First-principles data

With r²SCAN+rVV10, we obtain for BiSbTeSe2 (space group R3m) a layer strain when freed of -0.4 %, a layer spacing in the crystal of 9.94 Å and a shortest contact between layers of 3.79 Å.
With r²SCAN+rVV10, we obtain for Sb2 Se1 Te2 (space group R3m, no. 160) a layer strain when freed of -0.6 %, a layer spacing in the crystal of 10.06 Å and a shortest contact between layers of 3.73 Å.
With r²SCAN+rVV10, we obtain for Mg2In2Se5 (space group P-3m1) a layer strain when freed of 0.0 %, a layer spacing in the crystal of 16.43 Å and a shortest contact between layers of 3.92 Å.
Calculations on MgBi2 (space group I4/mmm) with r²SCAN+rVV10 yield a layer strain when freed of 1.8 %, a layer spacing in the crystal of 6.00 Å and a shortest contact between layers of 3.87 Å.
With r²SCAN+rVV10, we obtain for Ga1 Ni5 Se2 (space group I4/mmm, no. 139) a layer strain when freed of -0.4 %, a layer spacing in the crystal of 9.13 Å and a shortest contact between layers of 3.68 Å.
Calculations on As1 Sn1 Te3 (space group R3m, no. 160) with r²SCAN+rVV10 yield a layer strain when freed of -0.7 %, a layer spacing in the crystal of 10.10 Å and a shortest contact between layers of 3.82 Å.
With r²SCAN+rVV10, we obtain for BiPt2Te2 (space group P63/mmc) a layer strain when freed of -0.2 %, a layer spacing in the crystal of 7.96 Å and a shortest contact between layers of 3.53 Å.
Calculations on GeB2O3F2 (space group P31m) with r²SCAN+rVV10 yield a layer strain when freed of 0.0 %, a layer spacing in the crystal of 4.56 Å and a shortest contact between layers of 2.93 Å.